| compound | symmetry | functional | result |
|---|---|---|---|
| Ti3S2Se3Te | No. 156 | r2SCAN-L | average DOS within approximately ±0.2 eV of the Fermi level 0.330 states/eV per atom |
| gold(II) sulfate | No. 82 | r²SCAN | average DOS within approximately ±0.2 eV of the Fermi level 0.678 states/eV per atom |
| HfAu5Al | No. 123 | LDA | average DOS within approximately ±0.2 eV of the Fermi level 0.481 states/eV per atom |
| BaPt3P | No. 99 | GGA-PBEsol | average DOS within approximately ±0.2 eV of the Fermi level 0.609 states/eV per atom; polycrystalline shear modulus in the Voigt-Reuss-Hill approximation 40.13 GPa; VRH Young's modulus 109.6 GPa; elastic stiffness constant C11 173.0 GPa; elastic stiffness constant C12 91.40 GPa; elastic stiffness constant C13 130.6 GPa |
| PdCu2Sn4 | No. 166 | GGA-PBEsol | average DOS within approximately ±0.2 eV of the Fermi level 0.367 states/eV per atom; polycrystalline shear modulus in the Voigt-Reuss-Hill approximation 31.44 GPa; VRH Young's modulus 84.49 GPa; elastic stiffness constant C11 125.5 GPa; elastic stiffness constant C12 80.89 GPa; elastic stiffness constant C13 63.50 GPa |
| MgZr2Au3 | No. 123 | vdW-DF-cx | average DOS within approximately ±0.2 eV of the Fermi level 0.694 states/eV per atom |
| CoNi3Cu2Sn2 | No. 69 | r2SCAN+SOC | average DOS within approximately ±0.2 eV of the Fermi level 0.422 states/eV per atom |
| Ag2CuSn | No. 123 | HISS+SOC | average DOS within approximately ±0.2 eV of the Fermi level 0.256 states/eV per atom; average band velocity magnitude at EF 12.74 10⁵ m/s |